{"compound": "near-interface Si dangling bond with three O back-bonds at SiO2/Si-strained Si0.75Ge0.25(110)", "system": "4.3 Å into the amorphous SiO2 from interface 2, total charge 0, reaction: Si• + HF → Si-F + H", "method": "RPBE", "remark": "one path at one site in one model; not checked against measurements", "Ea,fwd [eV]": 0.68, "ETS − EFS [eV]": 1.44, "energy change of the reaction (products minus reactants) [eV]": -0.76}
{"compound": "amorphous form of In2O3", "system": "In atom (bonded to 6 O at 2.10 to 2.29 Å), pristine, quenched model 1", "method": "r²SCAN", "remark": "such values missed their lab check, which had only other elements; a learned potential made the glass; the sign means little, as η is near 1", "¹¹⁵In NQCC (C_Q) [MHz]": 173, "electric field gradient asymmetry parameter": 0.96}
{"compound": "amorphous In-Ga-Zn-O (In:Ga:Zn = 1:2:1)", "system": "Ga atom (with a share of the trapped electrons; neighbours O at 1.84, 1.84 and 1.89 Å; nearest metal In at 2.59 Å; 1.61 Å from the defect) at an O vacancy (charge 0; the missing O was bonded to 1 In, 1 Ga and 1 Zn; nearest metals Ga at 1.6 Å, Zn at 1.8 Å, In at 2.0 Å, Zn at 3.4 Å and Ga at 3.5 Å)", "method": "LAK on r2SCAN geometries", "remark": "such values missed their lab check; a learned potential made the glass", "C_Q (e²qQ/h) of ⁷¹Ga [MHz]": 11.5, "electric field gradient asymmetry parameter": 0.66}
{"compound": "amorphous In-Ga-Zn oxide (In:Ga:Zn = 2:3:1)", "system": "Ga atom (neighbours O at 1.84, 1.85 and 1.96 Å; nearest metal Ga at 2.88 Å; 1.8 Å from the defect) with the most spin in its sphere at an O vacancy (charge +1; the missing O was bonded to 1 In and 2 Ga; nearest metals Ga at 1.8 Å, In at 2.3 Å, Ga at 2.6 Å, Ga at 3.4 Å and Ga at 3.8 Å)", "method": "r²SCAN", "remark": "not checked against measurements; a learned potential made the glass; this method's Ga and In couplings were 30 to 70% too small in two measured radicals; the isotropic part lacks core polarization; this form is never the stable one in HSE06", "A_iso(⁶⁹Ga) [MHz]": 2474, "principal ⁶⁹Ga hyperfine coupling constant of smallest magnitude [MHz]": 2408, "intermediate-magnitude ⁶⁹Ga A-tensor principal component [MHz]": 2409, "principal value of A(⁶⁹Ga) with the largest magnitude [MHz]": 2604}
{"compound": "SiH2I2 + N2H4 → SiHI2NHNH2 + H2 (gas-phase protonolysis)", "method": "transition-state theory with Eckart tunneling on PW6B95-D3(BJ)//ωB97X-D3(BJ)", "remark": "the same calculation in ωB97M-V missed its lab check on rates", "common logarithm of the high-pressure limiting rate coefficient in cm³ molecule⁻¹ s⁻¹ at 100 °C": -31.4, "common logarithm of the high-pressure limiting rate coefficient in cm³ molecule⁻¹ s⁻¹ at 200 °C": -28.0, "common logarithm of the high-pressure limiting rate coefficient in cm³ molecule⁻¹ s⁻¹ at 300 °C": -25.7, "common logarithm of the high-pressure limiting rate coefficient in cm³ molecule⁻¹ s⁻¹ at 400 °C": -23.9}
{"compound": "a free-standing (011) film of 8 cation layers cut from monoclinic (P21/c) ZrO2", "system": "with 2 H2O taken up on each face per 38 Å² cell", "method": "PBEsol on r2SCAN+rVV10 geometries", "remark": "not checked against measurements; sensitive to the arrangement of H", "size of the vacuum-level shift from one face to the other [eV]": 0.01}
{"compound": "gas-phase electron-impact dissociative ionization e + MoO2 → MoO⁺ + O + 2e", "method": "PBE0-D3(BJ)//ωB97X-D3(BJ)", "remark": "not checked against measurements; a ground state's spin is unsure", "thermochemical threshold at 0 K [eV]": 13.79}
{"compound": "Ge(100)-(2×1):H with one H per dimer atom", "system": "reaction Ge-H* + BCl3 → Ge-BCl2* + HCl, surface cell area 1.28 nm², p = 10 Pa", "method": "transition-state theory on rev-vdW-DF2//r2SCAN+rVV10", "remark": "this method missed its lab check on sticking probabilities; with estimated vibrations", "log10(r_net / s⁻¹) per site at 150 °C, competing reactions neglected": -12.2, "log10(r_net / s⁻¹) per site at 250 °C, competing reactions neglected": -9.8, "log10(r_net / s⁻¹) per site at 350 °C, competing reactions neglected": -8.1, "log10(r_net / s⁻¹) per site at 450 °C, competing reactions neglected": -6.9}